First-principles data

## AgPt5 intermetallic (space group P4/mmm)
DFT-r2SCAN results
ρ(300 K): 17 μΩ·cm

## YAuAl2 intermetallic (space group Cmcm)
DFT-PBEsol results
ρ(300 K): 21 μΩ·cm

## Nb4Ru3Mo2 intermetallic (space group P-3m1)
DFT-r2SCAN results
ρ(300 K): 53 μΩ·cm

## Ta3VC2 (space group Pm)
DFT-r2SCAN results
ρ(300 K): 20 μΩ·cm

## YNi2Cu4 intermetallic (space group I4/mmm), at the lattice parameters of YNi2Zn4
DFT-PBEsol results
ρ(300 K): 16 μΩ·cm

## Ta3Mo5 intermetallic (space group Cmmm)
DFT-r2SCAN results
ρ(300 K): 5 μΩ·cm

## Nb2IrAl3 intermetallic (space group P63/mmc)
DFT-PBEsol results
ρ(300 K): 42 μΩ·cm

## molybdenum germanide (MoGe) (space group Cmcm)
DFT-r2SCAN results
ρ(300 K): 28 μΩ·cm

## Ba2Au3Si (space group Pmm2)
DFT-PBEsol results
ρ(300 K): 59 μΩ·cm

## niobium nickel silicide (NbNiSi) (space group I4/mmm), at the lattice parameters of ZrNiSi
DFT-r2SCAN results
ρ(300 K): 40 μΩ·cm

## Ba2Cu intermetallic (space group P-3m1)
DFT-PBEsol results
ρ(300 K): 44 μΩ·cm

## CaCuGeSi2 (space group I4mm), on the lattice of CaPtGeSi2
DFT-PBEsol results
ρ(300 K): 20 μΩ·cm

## titanium nickel silicide (TiNiSi) (space group P4/nmm)
DFT-r2SCAN results
ρ(300 K): 34 μΩ·cm

## MoAl intermetallic (space group Fd-3m)
DFT-PBEsol results
ρ(300 K): 19 μΩ·cm

## InTi4C2As (space group P-6m2)
DFT-r2SCAN results
ρ(300 K): 25 μΩ·cm

## NbTaSi3C5 (space group P3m1), at 6 GPa
DFT-r2SCAN results
ρ(300 K): 170 μΩ·cm

## LaCuGa2Al intermetallic (space group Imm2), at the lattice parameters of LaPtGa2Al
DFT-r2SCAN results
ρ(300 K): 20 μΩ·cm

## tantalum tungsten vanadium phosphide (Ta2WVP4) (space group P-6m2)
DFT-r2SCAN results
ρ(300 K): 28 μΩ·cm

## WMoCo2 intermetallic (space group Cmmm)
DFT-r2SCAN results
ρ(300 K): 7 μΩ·cm

## calcium yttrium germanide (CaYGe2) (space group Amm2), at the lattice parameters of CaYSi2
DFT-r2SCAN results
ρ(300 K): 41 μΩ·cm

## Sr2Cu intermetallic (space group I4/mmm)
DFT-PBEsol results
ρ(300 K): 25 μΩ·cm

## Al3NiPtCuZr3 (space group P-6)
DFT-r2SCAN results
ρ(300 K): 53 μΩ·cm

## W2PtIr intermetallic (space group Amm2), at the lattice parameters of W2PtAg
DFT-r2SCAN results
remark: doubtful: the k-mesh, or the interpolation on it, may be too coarse
ρ(300 K): 92 μΩ·cm

## Hf2ZrRh (space group P4/mmm)
DFT-PBEsol results
ρ(300 K): 41 μΩ·cm